Calculated properties

Calculations on tetragonal Mo2Nb3 (space group I4/mmm) with DFT-r2SCAN yield a phonon-limited in-plane resistivity ρab at 300 K of 5.926 uOhm cm, a c-axis electron-phonon resistivity at 300 K of 8.365 uOhm cm, a λep of 0.340 and an electron MFP at 300 K of 11.30 nm. Experimentally, Nb0.6Mo0.4 (alloy, bcc, Im-3m) has an electron–phonon coupling constant of 0.41 (by McMillan's formula). With EAM (force field), we obtain for trigonal CuMg3Ni2 (space group P-3m1) an average volume per atom of 16.9 Å³/atom. Calculations on trigonal SSb (space group P-3m1) (+1.5% shear strain between [11-20] and [0001]) with rVV10 (remark: without LO-TO splitting) yield a highest Γ-point phonon frequency of 256 cm^-1. With DFT-HSE06, we obtain for tetragonal AlBaCa2 (space group P4/mmm) a heat of formation of -0.04 eV atom⁻¹. With MACE-MPA-0 (machine-learned potential), we obtain for cubic AlCuIrPd (space group F-43m) (remark: without LO-TO splitting) a highest Γ-point phonon frequency of 257 cm^-1. Calculations on BeO (space group P42/mnm) (+4.5% uniaxial strain along [100]) with MACE-MPA-0+D3(BJ) (machine-learned potential) yield an E_strain of 12.26 meV/atom and a σ_uniaxial (tensile > 0) of 12.23 GPa. With DFT-r2SCAN, we obtain for cubic IrMgRuTi (space group F-43m) a heat of formation of -0.63 eV atom⁻¹. With DFT-HSE06, we obtain for Mg2PbSe2S (space group C2/m) a computed VBM–CBM gap of 1.58 eV. Calculations on hexagonal Ru5W3 (space group P-6m2) with DFT-r2SCAN yield a heat of formation of 0.10 eV atom⁻¹. With EAM (force field), we obtain for orthorhombic AlPd (space group Pmmn) (on the lattice of NiAl) (remark: doubtful: it relaxed to a cell whose proportions differ from the given one's by over 8%) a softest optical mode frequency at q = 0 (negative if unstable) of 121.7 cm^-1. Calculations on BaPbTi2O6 (space group P4mm) with r²SCAN+rVV10 yield an average volume per atom of 12.5 Å³/atom. With rev-vdW-DF2, we obtain for monoclinic Ca4CdSrTe6 (space group C2/m) (remark: without LO-TO splitting) a highest Γ-point phonon frequency of 208 cm^-1. With HSE03, we obtain for cubic Fe7Mn (space group Fm-3m) (on the lattice of MnNi7) a mean density of states in a window of roughly ±0.2 eV centred on EF of 0.482 states/eV per atom, a near-EF spin polarization of -55.57 % and a largest local magnetic moment (spin contribution) of 3.669 μ_B. With optB86b-vdW, we obtain for tetragonal CaPtSi3 (space group I4mm) a mean density of states in a window of roughly ±0.2 eV centred on EF of 0.282 states/eV per atom. With DFT (LDA), we obtain for SrMg2P2 (space group P-3m1) an average volume per atom of 22.0 Å³/atom. With PET-OMAD-S (machine-learned potential), we obtain for tetragonal CaInMg (space group P4/nmm) (remark: without LO-TO splitting) a highest Γ-point phonon frequency of 230 cm^-1. With optB88-vdW, we obtain for orthorhombic InMg2Ru3 (space group Cmmm) a mean density of states in a window of roughly ±0.2 eV centred on EF of 1.377 states/eV per atom. Calculations on cubic tetrafluorosilane (space group I-43m) (at 2 GPa) with HSE06+D3 (remark: doubtful: two programs disagree under rVV10) yield a volume change of -14.11 %. With DFT-PBEsol, we obtain for BeCdGeS3O (space group P1) (-2% biaxial strain in the (010) plane) a softest optical mode frequency at q = 0 (negative if unstable) of 78.98 cm^-1, an average high-frequency dielectric constant of 6.074 and a long-wavelength index of refraction (isotropic average) of 2.464. With DFT (LDA), we obtain for orthorhombic ordered Zn0.25Mg0.75Se0.25S0.75 (space group Pmm2) (remark: doubtful: it includes the strain energy of another functional's geometry) a heat of formation of -1.28 eV atom⁻¹. With DFT-HSE06, we obtain for tetragonal B2GaN2P (space group I-4m2) a computed minimum direct energy gap of 1.961 eV. With PET-OMat-S (machine-learned potential), we obtain for orthorhombic CGe2Si2Zr (space group Imm2) (-1.5% biaxial strain in the (100) plane) a softest optical mode frequency at q = 0 (negative if unstable) of 49.12 cm^-1. Calculations on InAlB2As4 (space group Pmm2) with DFT-r2SCAN yield a softest optical mode frequency at q = 0 (negative if unstable) of 66.71 cm^-1, a κl,avg (300 K) of 24.95 W/mK and an average κL at 300 K (isotopically pure) of 25.33 W/mK. Calculations on WMoSn (space group I4/mmm) with DFT-HSE06 yield a computed VBM–CBM gap of 0.00 eV. With r²SCAN+rVV10, we obtain for monoclinic Br2I2PbZn (space group C2/m) an average volume per atom of 33.4 Å³/atom. With rVV10, we obtain for tetragonal AGS (remark: doubtful: it includes the strain energy of another functional's geometry) a heat of formation of -0.60 eV atom⁻¹. Measurements on AgGaS2 (I-42d) find a formation enthalpy of -302.8 kJ/mol (298 K, EMF). With DFT-PBEsol, we obtain for cubic Ag2AlLi (space group Fm-3m) (on the lattice of YAg2Al) a mean density of states in a window of roughly ±0.2 eV centred on EF of 0.320 states/eV per atom, an average band velocity magnitude at EF of 11.06 10⁵ m/s, a direction-averaged Drude plasma frequency of 7.457 eV and a direction-averaged ρλ of 10.10 10⁻¹⁶ Ω m². With r²SCAN+rVV10, we obtain for rhombohedral Cr3Hf2Mn (space group R-3m) (+1.2% uniaxial strain along [11-20]) a mean density of states in a window of roughly ±0.2 eV centred on EF of 0.572 states/eV per atom, an E_strain of 1.353 meV/atom and a σ_uniaxial (tensile > 0) of 2.558 GPa. With DFT-PBEsol, we obtain for rhombohedral AlB2GaO7Sr (space group R3) (+3% biaxial strain in the (0001) plane) a softest optical mode frequency at q = 0 (negative if unstable) of 42.46 cm^-1. Calculations on cubic Co3NiSi8 (space group Pm-3m) with WC yield an average volume per atom of 12.7 Å³/atom. Calculations on tetragonal CsHgKSe2 (space group I-4m2) with DFT-PBEsol yield an average volume per atom of 32.8 Å³/atom. Calculations on tetragonal AgGa2Hf3 (space group P4/mmm) with DFT-PBEsol yield a mean density of states in a window of roughly ±0.2 eV centred on EF of 0.685 states/eV per atom, a polycrystalline shear modulus in the Voigt-Reuss-Hill approximation of 56.01 GPa, a VRH-averaged elastic modulus E of 146.0 GPa, an elastic stiffness coefficient c11 of 178.7 GPa, an elastic stiffness coefficient c12 of 93.47 GPa and an elastic stiffness coefficient c13 of 94.01 GPa.